Calculated properties

When Pnnm OsSb2(101) on Pnnm RuSb2(101) is calculated with r2SCAN+rVV10, the work of separation is 2.90 J/m², the shortest distance across is 2.66 Å and the interface dipole is 0.0806 eV.

We ran r2SCAN+rVV10 on Fm-3m BaF2(111) on Pmc21 AlGaN2(100) [wurtzite (11-20)] and found that its work of separation is 1.50 J/m², its shortest distance across is 1.79 Å and its interface dipole is -2.27 eV.

We ran r2SCAN+rVV10 on the WSe2(0001) [P6_3/mmc]/Bi2GeTe4(0001) [R-3m] interface and found that its work of separation is 0.270 J/m², its shortest distance across is 3.59 Å and its interface dipole is -0.0204 eV.

We ran r2SCAN+rVV10 on the Ta2C(10-10) [P-3m1]/TlAgTe(100) [Pnma] interface (remark: this method failed a lab check: work of separation) and found that its work of separation is 2.51 J/m².

We ran r2SCAN+rVV10 on P42/mnm ZnF2(100) on P42/ncm AuI(001), fit 2 and found that its work of separation is 0.160 J/m², its shortest distance across is 3.01 Å and its interface dipole is 0.107 eV.

We ran r2SCAN+rVV10 on the LiCl(100) [Fm-3m]/Ba2ZrO4(001) [I4/mmm] interface and found that its work of separation is 0.757 J/m², its shortest distance across is 1.86 Å and its interface dipole is 2.82 eV.

We ran r2SCAN+rVV10 on Rh(111) bonded to rock salt-structured NbN(110) and found that its work of separation is 4.17 J/m², its work of adhesion (at most twice the metal's surface energy) is 4.17 J/m², its contact angle is 55.9 degrees and its spacing is 2.09 Å.

When P6422 TaSi2(10-11) on F-43m GaN(110) is calculated with r2SCAN+rVV10 (remark: this method failed a lab check: work of separation), the work of separation is 2.54 J/m².

When the Au(100) [Fm-3m]/ScPO4(110) [I4_1/amd] interface is calculated with r2SCAN+rVV10 (remark: this method failed a lab check: work of separation), the work of separation is 0.423 J/m².

We ran r2SCAN+rVV10 on the CaO(100) [Fm-3m]/SrTiO3(100) [Pm-3m] interface and found that its work of separation is 1.27 J/m², its shortest distance across is 2.14 Å and its interface dipole is -2.45 eV.

When the SnS2(0001) [P-3m1]/Ag2SiS3(10-1) [P2_1/c] interface is calculated with r2SCAN+rVV10, the work of separation is 0.230 J/m², the shortest distance across is 2.55 Å and the interface dipole is -0.132 eV.

When the CaSe(100) [Fm-3m]/GeTe(11-20) [R3m] interface is calculated with r2SCAN+rVV10, the work of separation is 0.360 J/m², the shortest distance across is 2.99 Å and the interface dipole is -0.572 eV.

We ran r2SCAN+rVV10 on the GdAlO3(001) [Pnma]/Si(110) [Fd-3m] interface and found that its work of separation is 2.18 J/m², its shortest distance across is 1.77 Å and its interface dipole is -2.48 eV.

We ran r2SCAN+rVV10 on the LiPb(11-20) [R-3m]/MgO(100) [Fm-3m] interface (remark: this method failed a lab check: work of separation) and found that its work of separation is 0.540 J/m².

We ran r2SCAN+rVV10 on P63/mmc BN(0001) on I-42d AgAlS2(101) and found that its work of separation is 0.278 J/m², its shortest distance across is 3.20 Å and its interface dipole is -0.347 eV.

We ran r2SCAN+rVV10 on the Ta2AlC(0001) [P6_3/mmc]/Li3Sb(111) [Fm-3m] interface (remark: this method failed a lab check: work of separation) and found that its work of separation is 1.70 J/m².